First-principles data

Formula & System & Theory & Minimum center–ligand bond length r(W–Cl) [Å] & Center-to-ligand d$_{max}$(W–Cl) [Å] & Distance between W and N [Å] & Narrowest Cl–W–Cl angle [°] & Largest ∠Cl–W–Cl [°] & min ∠Cl-W-N [°] \\
\hline
gaseous WCl5(NiPr2)⁻ & doublet, anion of: pentachloro(diisopropylamido)tungsten & ωB97X-D3(BJ) & 2.354 & 2.412 & 1.945 & 87 & 177 & 91 \\